## Ti3P-type Ta3Si, spin-restricted
r²SCAN+rVV10 results
energy of formation: -0.49 eV per atom
measured: Ta3Si (P42/n): formation enthalpy -154 kJ/mol (298 K)

## RuIr11 (space group P-3m1)
r²SCAN results
density: 21.68 g/cm³
energy above competing phases: 2 meV/atom
cohesive energy: 7.08 eV/atom
states at Fermi level: 0.76 per eV per atom

## V3SnSb2 (space group P21/m)
r²SCAN results
largest atomic moment: 2.19 μB
magnetisation: 0.00 T
size of the spin polarisation at Fermi level: 0.00 %
lead of parallel spins over the best other order: -130 meV per magnetic atom

## Cu2CSe3 (space group C2, #5)
r²SCAN+rVV10 results
volume: 19.0 Å³ per atom

## Ni2O3 (space group R-3, #148)
r²SCAN+U results
net moment: 0.40 μB per atom

## Ba2La2NbAs5 (space group Pmc21, #26)
r²SCAN results
theoretical band gap: 0.26 eV

## YRhZnSi (space group Pna21, #33)
r²SCAN results
volume: 17.1 Å³ per atom

## LaGeO2(PO4) (space group P2/c, #13)
r²SCAN+rVV10 results
density: 5.18 g/cm³
energy above competing phases: 134 meV/atom
cohesive energy: 5.95 eV/atom